Computed values

| Crystal | Space group | Functional | Result |
|---|---|---|---|
| filled skutterudite NdOs4As12 | - | r²SCAN | mean Bader basin volume (Nd) 19.4 Å³; mean Bader basin volume (Os) 18.2 Å³; mean Bader basin volume (As) 18.5 Å³ |
| Ca3MgZn3 | P21/m | r²SCAN | mean Bader basin volume (Ca) 21.5 Å³; mean Bader basin volume (Mg) 11.1 Å³; mean Bader basin volume (Zn) 38.3 Å³ |
| FeP2O7 | P-1, triclinic | r2SCAN+U | electrons per atom (filled shells, Fe 3d) 5.6; band centre from the valence band top (filled shells, Fe 3d) -5.93 eV; electrons per atom (filled shells, P 3p) 1.0; band centre from the valence band top (filled shells, P 3p) -5.46 eV; electrons per atom (filled shells, O 2p) 5.0; band centre from the valence band top (filled shells, O 2p) -3.13 eV |
| Sc2MnRu5B2 | P4/mbm, tetragonal | r²SCAN | electrons per atom (filled shells, B 2p) 2.4; band centre from the Fermi level (filled shells, B 2p) -3.95 eV |
| C14H32CaN10O16 | P-1 | HSE06 | theoretical least direct gap 3.29 eV; theoretical band gap with spin-orbit coupling 3.27 eV |
| EuBiVO5 | P-1 | r²SCAN | field gradient Vzz (Eu) 7.33 ×10²¹ V/m²; field gradient's asymmetry (Eu) 0.81; quadrupole coupling size (Eu) 160 MHz; highest NQR line (Eu) 43.7 MHz; field gradient Vzz (Bi) -66.4 ×10²¹ V/m²; field gradient's asymmetry (Bi) 0.28 |
| Sr2PtGa3 | Pmm2, orthorhombic | r²SCAN | bulk modulus 52 GPa |
| Ru2CuZn9 | P4/mmm, tetragonal | r²SCAN | theoretical band gap 0.00 eV |
| Li3DyP2 | P-3m1 | r²SCAN | distance to the next valence band 0.17 eV |
| spinel ZnRh2O4 | - | r²SCAN | electron density of states mass 1.9 m_e; effective density of conduction states at 300 K 6.5e+19 per cm³; distance to the next conduction band 0.00 eV; hole mass 3.0 m_e; hole density of states mass 8.9 m_e; effective density of valence states at 300 K 6.7e+20 per cm³ |
| Fe2Zn | I41/amd | r²SCAN | formation energy 0.01 eV per atom |
| RhSi3P3 | P21, monoclinic | r²SCAN | mean Bader charge (Rh) -0.62 e; mean Bader charge (Si) 1.59 e; mean Bader charge (P) -1.38 e |